Simulation summary

Q: What does r²SCAN give for V4Ir2CN [P-3m1, trigonal]?
A: The density of states at the Fermi level with spin-orbit coupling is 0.53 per eV per atom and the cohesion energy calculated with SO coupling is 6.25 eV/atom.

Q: What does r2SCAN+rVV10 shifted to the HSE06 gap give for C16H28N2O10PtS4 [P-1, triclinic]?
A: The refractive index (589 nm, 31° from c) is 1.68, the index of refraction at 52° to the b-axis for a wavelength of 589 nm is 1.84 and the n(589 nm) at 27° from the a axis is 2.64.

Q: What does r²SCAN give for Rb2Pb(SeO3)2 [R-3m]?
A: The Se–O nearest-neighbor distance is 1.70 angstrom, the Pb–O nearest-neighbor distance is 2.56 angstrom and the Rb–O nearest-neighbor distance is 3.00 angstrom.

Q: What does r²SCAN give for Ba2ErPuO6 [C2/m, monoclinic]?
A: The splitting between the top valence band and the next same-spin band is 0.00 eV.

Q: What does r2SCAN shifted to the HSE06 gap with spin–orbit coupling give for Cs4PoSe [P4/mmm, tetragonal]?
A: The index of refraction at 589 nm for light polarized perpendicular to the c-axis is 2.16 and the refractive index n in the crystallographic c direction at λ = 589 nm is 2.22.

Q: What does r²SCAN give for Ag2Au5Zn5 [C2/m, monoclinic]?
A: The Bader volume averaged over Ag sites is 16.0 Å^3, the Bader volume averaged over Au sites is 20.0 Å^3 and the Bader volume averaged over Zn sites is 12.3 Å^3.

Task: estimate the r2SCAN with spin–orbit coupling result for MgZnPo2 [I-42d, tetragonal].
Answer: valence-band spin splitting 0.00 meV, spin-splitting energy ΔE (CB) 0.00 meV and conduction-band spin-splitting coefficient α 0.07 eV Å

Task: estimate the r²SCAN result for Sr2NiPt4Ge3 [P-4m2, tetragonal].
Answer: bare plasma frequency ωpl 3.40 eV, rms Fermi velocity ⟨v_F²⟩^(1/2) 4.08 ×10⁵ m/s, ρλ 18.6 ×10⁻¹⁶ Ω m², smallest intraband plasma frequency 1.83 eV, maximum plasma energy ħω_p 3.96 eV and product of resistivity and electron mean free path along the most favourable axis 14.0 ×10⁻¹⁶ Ω m²

Q: What does r²SCAN give for Co4Al5Si [C2/m, monoclinic]?
A: The n(Co 3d) per atom summed over filled states is 8.1, the DOS-weighted average of E − EF over occupied Co 3d states is -1.77 eV, the n(Al 3p) per atom summed over filled states is 2.2, the DOS-weighted average of E − EF over occupied Al 3p states is -3.81 eV, the n(Si 3p) per atom summed over filled states is 2.8 and the DOS-weighted average of E − EF over occupied Si 3p states is -4.48 eV.

Task: estimate the r²SCAN result for Fe7Ir [Im-3m, cubic].
Answer: Bader volume averaged over Fe sites 11.3 Å^3 and Bader volume averaged over Ir sites 18.5 Å^3

Q: What does r²SCAN give for Sm2GeB2O8 [Pbcn]?
A: The valence-band separation Ev1 − Ev2 is 0.00 eV.

Task: estimate the r²SCAN result for NiRh5Se8 [F-43m].
Answer: imaginary part of the interband dielectric function at 0.5 eV 59, imaginary part of the interband dielectric function at 0.75 eV 21, imaginary part of the interband dielectric function at 1 eV 11, imaginary part of the interband dielectric function at 1.25 eV 13, imaginary part of the interband dielectric function at 1.5 eV 19 and imaginary part of the interband dielectric function at 2 eV 18

Q: What does r2SCAN+rVV10 give for LaPuBr6 [R-3]?
A: The average electron effective mass is 18.00 m_e.

Q: What does r2SCAN+rVV10 shifted to the HSE06 gap give for C11H12ClN3O [P-1, triclinic]?
A: The refractive index in the long-wavelength limit is 1.88, the ε∞ is 3.52, the n(589 nm) is 1.97, the birefringence Δn at long wavelengths is 0.535, the birefringence at 589 nm is 0.653 and the Abbe number Vd is 11.

Task: estimate the r²SCAN result for Pt7ZnGe2 [I4/mmm, tetragonal].
Answer: σ_abs/V for a small spherical nanoparticle in water at λ = 400–700 nm 14 μm²/μm³ and σ_abs/V for a small spherical nanoparticle in water at λ = 700–1350 nm 3.8 μm²/μm³

Q: What does r²SCAN give for Tutton salt K2Zn(SeO4)2·6H2O?
A: The electron effective mass for density of states calculations is 0.60 m_e, the Nc at 300 K is 1.2e+19 cm⁻³, the energy difference between the first and second conduction bands is 0.62 eV, the effective mass of a hole (m*h) is 8.9 m_e, the density-of-states mass md* for holes is 6.9 m_e and the hole effective density of states (Nv) at 300 K is 4.6e+20 cm⁻³.

Q: What does r²SCAN give for Sc2RuZn4 [P4/nmm, tetragonal]?
A: The wavelength of the dip in reflectivity is 400 nm and the dip reflectance is 52 %.

Task: estimate the r2SCAN+rVV10 result for BiHg4Se2Cl5 [P2_1/c, monoclinic].
Answer: n(Bi 6s) per atom summed over filled states 2.0, band center ε_6s − E_VBM of occupied Bi states -9.30 eV, n(Bi 6p) per atom summed over filled states 1.8, n(Hg 5d) per atom summed over filled states 9.9, band center ε_5d − E_VBM of occupied Hg states -5.60 eV and n(Se 4p) per atom summed over filled states 4.7

Q: What does r2SCAN+rVV10 give for K2LiPSe4 [Fddd]?
A: The electron effective mass along the a axis is 1.2 m_e, the electron effective mass me* along the c direction is 1.4 m_e and the conduction-band effective mass along b is 1.6 m_e.

Q: What does r²SCAN give for Zr2Ta4In3C3 [C2/c, monoclinic]?
A: The n(Zr 4d) per atom summed over filled states is 3.0, the DOS-weighted average of E − EF over occupied Zr 4d states is -3.05 eV, the n(Ta 5d) per atom summed over filled states is 3.9, the DOS-weighted average of E − EF over occupied Ta 5d states is -3.33 eV, the n(In 5s) per atom summed over filled states is 1.1 and the DOS-weighted average of E − EF over occupied In 5s states is -6.13 eV.

Q: What does r2SCAN+rVV10 shifted to the HSE06 gap give for Ac(OH)Br2 [P2_1/m, monoclinic]?
A: The n(589 nm) at 48° from the a axis is 1.93, the refractive index along the b axis at 589 nm is 1.94 and the refractive index (589 nm, 31° from c) is 1.95.

Task: estimate the r2SCAN+rVV10 shifted to the HSE06 gap result for CsPbYI6 [P312].
Answer: index of refraction at 589 nm for light polarized perpendicular to the c-axis 2.12 and refractive index n in the crystallographic c direction at λ = 589 nm 2.07

Task: estimate the r²SCAN result for ZrVFe4 [F-43m, cubic].
Answer: imaginary part of the interband dielectric function at 0.5 eV 62, imaginary part of the interband dielectric function at 0.75 eV 47, imaginary part of the interband dielectric function at 1 eV 40, imaginary part of the interband dielectric function at 1.25 eV 38, imaginary part of the interband dielectric function at 1.5 eV 42 and imaginary part of the interband dielectric function at 2 eV 27

Task: estimate the r²SCAN result for MnCoRuGe [F-43m, cubic].
Answer: n(Ge 4s) per atom summed over filled states 1.4, DOS-weighted average of E − EF over occupied Ge 4s states -10.19 eV, n(Ge 4p) per atom summed over filled states 3.1 and DOS-weighted average of E − EF over occupied Ge 4p states -4.76 eV